| compound | symmetry | functional | volume [Å³/atom] |
|---|---|---|---|
| ZrMoWN<sub>3</sub> | Cmc2<sub>1</sub> | GGA-PBEsol | 10.6 |